With LDA on r2SCAN+rVV10 geometries, we obtain for a free-standing (111) slab of polar orthorhombic (Pca21) Hf0.5Zr0.5O2 with 6 cation layers (polar axis c, Hf and Zr in alternate planes, 1×2 cell, with 2 × (OH⁻ added on the positive face and H⁺ added on the negative face), doped with 1 Si for Hf per 91 Å² cell, dopants in the outermost cation layer at the polarization's positive face) (remark: not checked against measurements; includes a lasting rearrangement of the host; sensitive to the arrangement of H) a vacuum-level offset of the doped film minus that of the undoped film (positively polarized surface relative to negatively polarized surface) of -0.07 eV.
Calculations on a Ga atom (neighbours O at 1.79, 1.86, 1.87 and 1.92 Å; nearest metal In at 3.02 Å; 3.35 Å from the defect) at interstitial H (charge +1; as a hydroxyl; nearest metals Ga at 2.4 Å, Ga at 2.6 Å, Ga at 2.8 Å, In at 3.1 Å and Zn at 3.1 Å) in amorphous In-Ga-Zn-O (In:Ga:Zn = 2:1:1) with r2SCAN (remark: not checked against measurements; a learned potential made the glass; without the cell's charged background, about 0.2 eV higher per unit of positive charge; with the core hole its sign may differ) yield a Ga 1s binding energy shift in the initial-state approximation, relative to the Ga mean in the pristine film of 0.09 eV and a ΔE_B(Ga 1s, initial state) with respect to the same site in the defect-free cell of 0.19 eV.
Calculations on interstitial platinum (Pt_i) in alpha-aluminium oxide in R-3c (M_tot = 0 μ_B at q = +2, M_tot = 1 μ_B at q = +1) with DD-r2SCAN yield a generalized coordinate change ΔQ, charge states +2/+1 of 6.50 amu^½ Å and a maximum ionic displacement between the +2 and +1 charge states of 0.40 Å.
Calculations on 3C-SiC (F-43m) with Se on 3.12% of the C sites (1.5×10²¹ cm⁻³) (periodic array of neutral dopants, at the undoped r2SCAN lattice, no spin-orbit coupling) with r2SCAN (remark: not checked against measurements) yield a number of conduction-band electrons per donor of 2.
With HSE06 on r2SCAN geometries, we obtain for a Ga atom (bonded to 4 O; 3.74 Å from the defect) at an O vacancy with one H 2.4 Å away (charge -1; as H on metal; the missing O was bonded to 4 Zn; the metals nearest to the vacant site are Zn at 1.6 Å, Zn at 1.6 Å, Zn at 1.8 Å, Zn at 2.3 Å and Zn at 3.2 Å) in amorphous Ga-Zn-O with Ga:Zn = 1:5 (remark: such values missed their lab check; a learned potential made the glass; the structure isn't a minimum in HSE06; it may ionize in a larger cell; metals trap two of the electrons, and in HSE06 such forms are almost never as stable as charge +1) a ⁷¹Ga quadrupole coupling constant (C_Q) of 22.7 MHz.
With r2SCAN-D4/SMD//B3LYP-D4 with no outer waters, we obtain for the aqueous conversion of [Sc(C4H3O6)(H2O)4] (distorted capped trigonal prismatic, singlet, ligand bound by 1 alcohol O and 2 carboxyl O, protonated at alcohol O) to [Sc(C4H4O6)(OH)(H2O)3] (octahedral, singlet, ligand bound by 2 carboxyl O, protonated at alcohol O ×2) (balanced by liquid water; ligand, in any protonation state: L-tartrate) (remark: not checked against measurements) a Gibbs energy change under standard-state conditions at 25 °C of 18.5 kJ/mol.
Calculations on the aqueous cleavage of the Si-O bond of Si(CH2NH2)(OH)2-OSiH3 (a cluster model of a low-k film or a silane's monolayer) by F⁻ (microsolvated by 3 extra waters, 1 mol/L etchant, associative route) with r2SCAN-D4/SMD//B3LYP-D4 (remark: this method missed its lab check) yield a free energy of the pre-reaction complex with respect to the isolated reactants at 25 °C of -3.5 kJ/mol, an activation free energy from the separated reactants to the first transition state (Si–F bond formation) at 25 °C of 27.0 kJ/mol, a ΔG(INT) vs. separated reactants (adduct, 25 °C) of 20.3 kJ/mol, a Gibbs free energy of TS2 (Si–O bond cleavage) relative to the separated reactants at 25 °C of 45.9 kJ/mol and a free energy of the product complex with respect to the isolated reactants at 25 °C of 6.4 kJ/mol.
With binary-encounter-Bethe (BEB) theory on Hartree-Fock orbitals with an ωB97M-V threshold, we obtain for gaseous SnH3(NiPr2) (name: (diisopropylamido)trihydridotin) (remark: this method missed its lab check) a maximum total ionisation cross section by electron impact of 23.0 Å².
Calculations on the wet-etch step in which aqueous HF cleaves the Si-H bond on silicon (modeled as the cluster Si(SiH3)3-H) (microsolvated by 4 extra waters, 1 mol/L etchant, associative route) with LC-ωPBE-D3(BJ)/SMD//B3LYP-D4 (remark: this method missed its lab check) yield a ΔG‡(25 °C, largest rise from reactants or any earlier minimum) of 96.9 kJ/mol and a log10 of the pseudo-first-order Eyring rate constant per bond in s⁻¹ at 25 °C and 1 mol/L etchant of -4.2.
Calculations on an S atom (in OS; bonded to O, and to O and Ir of the surface) of reacted SOCl2 (split into ClOS (on Ir and O) and Cl (on Ir)) on Ir(111) surface with a 1/4 ML (2×2) oxygen overlayer in fcc hollow sites (surface coverage 0.98 nm⁻²) with r2SCAN ΔSCF on r2SCAN+rVV10 geometries (remark: not checked against measurements; other products may be lower) yield a work-function-corrected S 2p3/2 binding-energy shift (φ of the adsorbate-free surface added) relative to S coordinated by O and 2 Cl in the free SOCl2 molecule of -3.31 eV, an initial-state part of the S 2p3/2 shift (relative to S bonded to O and 2 Cl in gaseous SOCl2, after adding the adsorbate-free surface's work function) of 0.39 eV and a final-state (screening) part of the S 2p3/2 shift (relative to S bonded to O and 2 Cl in gaseous SOCl2, after adding the adsorbate-free surface's work function) of -3.70 eV.
With HSE06, we obtain for Sn on Hf's site next to Sn on Hf's site in monoclinic HfO2 in P21/c (in its lowest form at each charge) (remark: not checked against measurements) a trace of the relaxation volume tensor for q = -2, E_F at the VBM of 16.7 Å3, a defect relaxation volume in charge state -2 at E_F = E_CBM of 16.6 Å3, a strain derivative of the defect formation energy, dE_f/dε, for biaxial tension in the (001) plane, q = -2, E_F at the VBM of -258 meV/% and a strain coefficient of the formation energy for uniaxial stress along [100], tension positive, charge state q = -2, E_F = VBM of -181 meV/%.
With optB88-vdW on rev-vdW-DF2 geometries, we obtain for an ordered monolayer of the phosphonic acid C6H6F9O3P (R-PO(OH)2 → RPO3H* + H*, R = 1H,1H,2H,2H-perfluorohexyl, H* on a surface anion) on clean rutile SnO2 (110) surface (molecules packed at 1.86 per nm², 2 to a cell) (remark: this kind of calculation missed its lab check; sensitive to the slab's thickness; such changes were mostly too negative; protons moved, so the layer isn't quite the equation's product) a ΔΦ (vacuum level shift, no band bending) of -0.06 eV.